crystal & symmetry & system & functional & remark & computed band gap [eV] \\
\hline
FeMnPtPd2Ni3 & Pm & at 4.5 GPa & hybrid DFT (HSE06) & doubtful: the cell isn't fully relaxed & 0.0 \\
Sr2Mg2ZnGa3Si4 & Cm, no. 8 & - & DFT (r2SCAN) & - & 0.0 \\